[LAK on r2SCAN geometries] reduced-density amorphous InGaZnO4 (ρ = 5.24 g cm⁻³), O atom (neighbours Ga at 1.85 Å (which has 4 O), Ga at 1.85 Å (3 O), In at 2.25 Å (6 O), In at 2.47 Å (6 O); 2.79 Å from the defect) at an O vacancy holding two H (charge 0; as two H on metals; the missing O was bonded to 2 Ga and 1 Zn; nearest metals Ga at 1.9 Å, Zn at 2.1 Å, Ga at 2.2 Å, In at 3.4 Å and Ga at 3.7 Å) (remark: such values missed their lab check; a learned potential made the glass): nuclear quadrupole coupling constant C_Q of ¹⁷O = -1.66 MHz, quadrupolar asymmetry = 0.34
[r2SCAN+rVV10//rev-vdW-DF2] conversion of adsorbed CH2CHCH and adsorbed oxygen into adsorbed CHCHCH and adsorbed OH on Rh(211) (remark: the same calculation in rev-vdW-DF2 missed its lab check; the slab's lower magnetic state isn't used): E_TS − E_IS, with the reactants adsorbed separately as the initial state = 1.14 eV
[r²SCAN] amorphous In-Ga-Zn-O (In:Ga:Zn = 1:2:1), In atom (bonded to 6 O at 2.14 to 2.36 Å), defect-free quenched configuration #2 (remark: such values missed their lab check, which had only other elements; a learned potential made the glass): nuclear quadrupole interaction constant C_Q(¹¹⁵In) = 248 MHz, quadrupolar asymmetry = 0.36
[ωB97X-D3(BJ)] gaseous CaF2, name: calcium difluoride: Hirshfeld charge on Ca = 0.99 e, charge on each fluorine atom by Hirshfeld partitioning = -0.49 e
[PBE0-D4//rev-vdW-DF2] solid W(C2HF2N)(CO)5 (C2HF2N has SMILES [C-]#[N+]C(F)F), molecular solid, P-1, 2 f.u. per primitive cell, assumed isostructural with the chromium analogue (remark: the same calculation in rev-vdW-DF2 missed its lab check on differences between like compounds): sublimation energy excluding zero-point and thermal contributions = 92.6 kJ/mol, enthalpy change on sublimation at 298 K = 87.0 kJ/mol, ΔE_disp (D4 part of the static sublimation energy) = 96.0 kJ/mol
[TASK on r2SCAN+rVV10 geometries] shorted BaTiO3-based FeCAP (P4mm phase, (001) orientation) with Rh(001) electrodes, thickness 16 cation planes, terminated by TiO2 at the lower and BaO at the upper interface, face-centered cubic rhodium strained to match the film, abrupt junctions, single domain, P spontaneously reversed to point to the top electrode (remark: not checked against measurements): E_⊥ in the film (normal to the film plane, negative if opposing P) = 0.9 MV/cm
[ωB97X-D3(BJ)] gaseous Si(allyl)Cl3⁺, doublet, cation of: (allyl)trichlorosilane: length of the shortest bond between central Si and ligand C = 2.000 angstrom, maximum Si–C distance (central atom to ligand) = 3.548 angstrom, length of the shortest bond between central Si and ligand Cl = 1.991 angstrom, maximum Si–Cl distance (central atom to ligand) = 2.003 angstrom, θ_Cl-Si-Cl = 113 °, smallest Cl-Si-allyl angle = 87 degrees
[r2SCAN+rVV10//rev-vdW-DF2] conversion of the ring species cyclo[C(CHCH)CHCHCHCH]* to cyclo[C(CHC)CHCHCHCH]* with release of H* onto Ru(10-11) (remark: not checked against measurements): reaction energy for separately adsorbed reactants and products = -0.48 eV
[ωB97M-V//ωB97X-D3(BJ)] the gas-phase dissociation AlBr3(SMe2)⁻ (in loosely held pieces) → AlBr3⁻ + Me2S (remark: not checked against measurements): dissociation energy at 0 K = 0.99 eV
[transition-state theory on HSE06-D3(BJ)//r2SCAN+rVV10] SiO2 (amorphous, OH surface density 4.1/nm²), etch step (*O)2SiF2 + FNO(g) → (*O)SiF3 + *ONO (FNO breaking the Si-O back bond; once the site has reacted with 1 HF), Si center, neighbors before reaction F (1.57 Å), F (1.58 Å), O (1.60 Å) and O (1.61 Å), scission of the 1.61 Å bond, 1.45 nm² cell (remark: r2SCAN+rVV10 missed its lab check on barriers; a lower path may exist; one patch of a glass that a learned potential made; one site of one small amorphous model; the surface is metastable, as it has a lower form): log10(r/s⁻¹) for barrier crossing per vacant site from the gas at 1 Torr and 25 °C = -2.3, log10(r/s⁻¹) for barrier crossing per vacant site from the gas at 1 Torr and 250 °C = -0.7, log10(r/s⁻¹) for barrier crossing per vacant site from the gas at 1 Torr and 600 °C = 0.3, log10 of the elementary-step rate constant in s⁻¹ from the adsorbed state at T = 25 °C = 1.6, log10 of the elementary-step rate constant in s⁻¹ from the adsorbed state at T = 250 °C = 5.8, log10 of the elementary-step rate constant in s⁻¹ from the adsorbed state at T = 600 °C = 8.0
[ωB97X-D3(BJ)] [HCl···cyclo-(NHSiH2NHSiH2)]‡ transition state on the gas-phase pathway to NH2SiH2NHSiH2Cl, singlet path; second reactant: a molecular model of a silazane ring of two Si; surface modeled: silicon nitride: forming Si–Cl bond length = 3.07 angstrom, Mayer bond order of the forming Si-Cl bond = 0.18
[r2SCAN+rVV10] AlN(10-10) surface without adsorbates, reaction MoO2Cl2 → MoO2Cl* + Cl* (dissociative adsorption), cell cross-section 0.93 nm² parallel to the surface: bond distance of the new Mo-N bond in the product state = 1.83 angstrom, bond distance of the new Cl-Al bond in the product state = 2.17 angstrom
[r2SCAN+rVV10] short-circuited SrNbO3/PbZr0.5Ti0.5O3/SrNbO3 (001) capacitor with a tetragonal P4mm film and NbO2-terminated electrodes, 17 cation planes thick, ending in PbO, ordered alloy, cubic perovskite SrNbO3 strained to fit the film, abrupt single-domain model, planes counted from the interface that the polarization points away from (remark: not checked against measurements): average atoms-in-molecules (AIM) charge per cation in cation layer 13 = 1.38 e, average atoms-in-molecules (AIM) charge per cation in cation layer 14 = 2.43 e, average atoms-in-molecules (AIM) charge per cation in cation layer 15 = 1.34 e, average atoms-in-molecules (AIM) charge per cation in cation layer 16 = 2.38 e, average atoms-in-molecules (AIM) charge per cation in cation layer 17 = 1.30 e
[scalar-relativistic r2SCAN] single gas-phase pair of neutral Ga and Xe atoms, most stable electronic state found, E = 0 for the dissociated atoms (remark: not checked against measurements): interaction energy at a separation of 2.2 Å = 2.528 eV, interaction energy at a separation of 2.4 Å = 1.246 eV, interaction energy at a separation of 2.6 Å = 0.583 eV, interaction energy at a separation of 2.8 Å = 0.245 eV, interaction energy at a separation of 3 Å = 0.079 eV, interaction energy at a separation of 3.25 Å = -0.009 eV
[HSE06 ΔSCF on r2SCAN+rVV10 geometries] hydroxylated α-Al2O3(0001) (15.3 bridging OH/nm²), surface O atom (bonded to 2 Al, and to Ti of the adsorbate; accepting an H bond from O; level with the adsorbate-free surface's top heavy atom) beside the adsorbed product of the step O-H* + O-TiCl3* → (O)2TiCl2* + HCl (earlier: TiCl4 binds at O-H and loses Cl as HCl), surface concentration Γ = 0.73 nm⁻² (remark: its lab check passed, but had no case like this; the product may have lower forms): O 1s binding energy (referenced to the vacuum level of the adsorbate-free surface, calibrated to one measured line) = 534.35 eV, oxygen 1s core-electron binding energy shift (ΔCEBE) from the same level in the substrate = 0.20 eV
[r2SCAN+rVV10] H-covered AlN(0001), neutral Ga atom on Al's site, H on three top atoms in four, 1.00 nm² cell (remark: this method missed its lab check): segregation energy from the fifth atomic layer to the top atomic layer (a covered site) (negative if favourable) = -0.65 eV, segregation energy from the fifth atomic layer to the top atomic layer (a threefold site) (negative if favourable) = -0.27 eV, segregation energy from the fifth atomic layer to the third atomic layer (negative if favourable) = 0.01 eV